When a Zn atom (bonded to 4 O at 1.91 to 2.03 Å) in melt-quenched amorphous InGaZnO4 (quench rate 3 K/ps) (quenched structure 7, no defects) is calculated with DFT-r2SCAN (remark: such values missed their lab check; a learned potential made the glass), the ⁶⁷Zn quadrupolar coupling constant C_Q is 16.9 MHz and the electric field gradient asymmetry parameter is 0.51.
We ran DFT-r2SCAN on a Zn atom (bonded to 4 O; 3.89 Å from the defect) at an O vacancy (charge +2; the missing O was bonded to 1 In, 1 Ga and 1 Zn; nearest metals Ga at 2.3 Å, Zn at 2.4 Å, In at 2.5 Å, Ga at 2.7 Å and Zn at 3.2 Å) in amorphous oxide with a metal composition of In:Ga:Zn = 1:3:6 (remark: such values missed their lab check; a learned potential made the glass) and found that its ⁶⁷Zn quadrupolar coupling constant C_Q is 13.0 MHz and its electric field gradient asymmetry parameter is 0.38.
We ran HSE06 on r2SCAN geometries on a Zn atom (bonded to 5 O; 3.38 Å from the defect) at interstitial H (charge -1; as a hydroxyl; nearest metals Ga at 2.4 Å, Ga at 2.5 Å, Zn at 2.5 Å, Ga at 2.7 Å and Ga at 2.9 Å) in a-GaZnO (Ga:Zn = 1:1) (remark: such values missed their lab check; a learned potential made the glass; metals trap two of the electrons, and in HSE06 such forms are almost never as stable as charge +1; includes a lasting rearrangement of the glass) and found that its ⁶⁷Zn quadrupolar coupling constant C_Q is -12.7 MHz.
When a Zn atom (bonded to 3 O; to 4 O without the defect; 3.59 Å from the defect) at an O vacancy holding two H (charge +2; as one H on metal and a hydroxyl; the missing O was bonded to 2 In and 1 Ga; nearest metals Ga at 1.9 Å, In at 2.1 Å, In at 2.2 Å, Ga at 3.2 Å and Ga at 3.2 Å) in amorphous In-Ga-Zn oxide (In:Ga:Zn = 1:3:2) is calculated with LAK on r2SCAN geometries (remark: such values missed their lab check; a learned potential made the glass), the ⁶⁷Zn quadrupolar coupling constant C_Q is 51.1 MHz.
When a Zn atom (bonded to 4 O; 3.14 Å from the defect) at interstitial H (charge -1; as H on metal; nearest metals Zn at 1.7 Å, Zn at 1.8 Å, Zn at 2.4 Å, Zn at 2.6 Å and Zn at 2.6 Å) in amorphous oxide with a metal composition of In:Ga:Zn = 1:1:4 is calculated with DFT-r2SCAN (remark: such values missed their lab check; a learned potential made the glass; usually not the lowest form at this charge), the ⁶⁷Zn quadrupolar coupling constant C_Q is -21.2 MHz and the electric field gradient asymmetry parameter is 0.75.
We ran HSE06 on r2SCAN geometries on a Zn atom (bonded to 5 O; 3.50 Å from the defect) at an O vacancy holding one H (charge -1; as H on metal; the missing O was bonded to 2 In and 1 Ga; nearest metals In at 2.0 Å, In at 2.3 Å, Ga at 2.4 Å, Ga at 3.0 Å and Zn at 3.5 Å) in amorphous oxide with a metal composition of In:Ga:Zn = 3:1:2 (remark: such values missed their lab check; a learned potential made the glass; metals trap two of the electrons, and in HSE06 such forms are almost never as stable as charge +1) and found that its ⁶⁷Zn quadrupolar coupling constant C_Q is 18.2 MHz.
We ran HSE06 on r2SCAN geometries on a Zn atom (bonded to 4 O; 3.47 Å from the defect) at an O vacancy (charge 0; the missing O was bonded to 2 In and 2 Zn; nearest metals Zn at 1.7 Å, In at 1.8 Å, In at 2.5 Å, Zn at 2.6 Å and Zn at 3.5 Å) in amorphous oxide with a metal composition of In:Ga:Zn = 1:1:2 (remark: such values missed their lab check; a learned potential made the glass) and found that its ⁶⁷Zn quadrupolar coupling constant C_Q is 29.0 MHz.
We ran HSE06 on r2SCAN geometries on a Zn atom (bonded to 4 O; 3.40 Å from the defect) at interstitial H (charge -1; as a hydroxyl; nearest metals Zn at 2.4 Å, Zn at 2.4 Å, In at 2.5 Å, In at 2.6 Å and Zn at 3.4 Å) in a-InZnO (In:Zn = 1:3) (remark: such values missed their lab check; a learned potential made the glass; it may ionize in a larger cell; metals trap two of the electrons, and in HSE06 such forms are almost never as stable as charge +1) and found that its ⁶⁷Zn quadrupolar coupling constant C_Q is -24.2 MHz.
When a Zn atom (bonded to 4 O at 1.92 to 2.12 Å) in a-GaZnO (Ga:Zn = 1:2) (quenched structure 1, no defects) is calculated with HSE06 on r2SCAN geometries (remark: such values missed their lab check; a learned potential made the glass), the ⁶⁷Zn quadrupolar coupling constant C_Q is -20.8 MHz.
When a Zn atom (bonded to 4 O at 1.88 to 2.17 Å) in amorphous oxide with a metal composition of In:Ga:Zn = 2:1:3 (quenched structure 2, no defects) is calculated with LAK on r2SCAN geometries (remark: such values missed their lab check; a learned potential made the glass), the ⁶⁷Zn quadrupolar coupling constant C_Q is -32.3 MHz.
When a Zn atom (bonded to 4 O; 3.13 Å from the defect) at interstitial H (charge -1; as H on metal; nearest metals Zn at 1.7 Å, Zn at 1.9 Å, Zn at 2.3 Å, Zn at 2.6 Å and Zn at 3.1 Å) in a-InZnO (In:Zn = 1:5) is calculated with DFT-r2SCAN (remark: such values missed their lab check; a learned potential made the glass; usually not the lowest form at this charge), the ⁶⁷Zn quadrupolar coupling constant C_Q is 27.5 MHz and the electric field gradient asymmetry parameter is 0.23.
When a Zn atom (bonded to 4 O; 3.08 Å from the defect) at an O vacancy holding one H (charge -1; as H on metal; the missing O was bonded to 1 In, 1 Ga and 1 Zn; nearest metals Ga at 1.4 Å, In at 1.8 Å, Zn at 2.2 Å, In at 3.2 Å and Zn at 3.3 Å) in amorphous oxide with a metal composition of In:Ga:Zn = 4:2:3 is calculated with LAK on r2SCAN geometries (remark: such values missed their lab check; a learned potential made the glass; it may ionize in a larger cell; metals trap two of the electrons, and in HSE06 such forms are almost never as stable as charge +1; the sign means little, as η is near 1), the ⁶⁷Zn quadrupolar coupling constant C_Q is 29.3 MHz.
When a Zn atom (bonded to 5 O; 2.73 Å from the defect) at interstitial H (charge -1; as a hydroxyl; nearest metals Zn at 2.4 Å, Ga at 2.5 Å, Zn at 2.6 Å, Ga at 2.7 Å and Zn at 2.7 Å) in amorphous oxide with a metal composition of In:Ga:Zn = 1:2:1 is calculated with HSE06 on r2SCAN geometries (remark: such values missed their lab check; a learned potential made the glass; it may ionize in a larger cell; metals trap two of the electrons, and in HSE06 such forms are almost never as stable as charge +1), the ⁶⁷Zn quadrupolar coupling constant C_Q is 16.1 MHz.
We ran DFT-r2SCAN on a Zn atom (with a share of the trapped electrons; neighbours O at 1.94 and 2.07 Å; H at 1.77 Å; nearest metal In at 2.56 Å; 1.47 Å from the defect) at an O vacancy holding one H (charge -1; as H on metal; the missing O was bonded to 2 In and 2 Zn; nearest metals Zn at 1.5 Å, Zn at 2.1 Å, In at 2.5 Å, In at 2.5 Å and In at 2.9 Å) in amorphous oxide with a metal composition of In:Ga:Zn = 2:1:1 (remark: such values missed their lab check; a learned potential made the glass; it may ionize in a larger cell; metals trap two of the electrons, and in HSE06 such forms are almost never as stable as charge +1; includes a lasting rearrangement of the glass) and found that its ⁶⁷Zn quadrupolar coupling constant C_Q is -21.0 MHz and its electric field gradient asymmetry parameter is 0.31.
When a Zn atom (bonded to 5 O; 2.83 Å from the defect) at interstitial H (charge -1; as H on metal; nearest metals Zn at 1.7 Å, In at 1.8 Å, Zn at 2.7 Å, Zn at 2.8 Å and Zn at 2.8 Å) in a-InZnO (In:Zn = 1:1) is calculated with HSE06 on r2SCAN geometries (remark: such values missed their lab check; a learned potential made the glass; usually not the lowest form at this charge), the ⁶⁷Zn quadrupolar coupling constant C_Q is 10.7 MHz.
When a Zn atom (bonded to 4 O; 3.54 Å from the defect) at an O vacancy holding one H (charge +1; as H on metal; the missing O was bonded to 1 Ga and 3 Zn; nearest metals Zn at 1.5 Å, Zn at 2.1 Å, Zn at 2.1 Å, Ga at 2.4 Å and Zn at 3.4 Å) in a-GaZnO (Ga:Zn = 1:5) is calculated with HSE06 on r2SCAN geometries (remark: such values missed their lab check; a learned potential made the glass), the ⁶⁷Zn quadrupolar coupling constant C_Q is 20.5 MHz.
We ran LAK on r2SCAN geometries on a Zn atom (bonded to 4 O at 1.99 to 2.10 Å) in amorphous oxide with a metal composition of In:Ga:Zn = 2:2:1 (quenched structure 5, no defects) (remark: such values missed their lab check; a learned potential made the glass) and found that its ⁶⁷Zn quadrupolar coupling constant C_Q is -15.0 MHz.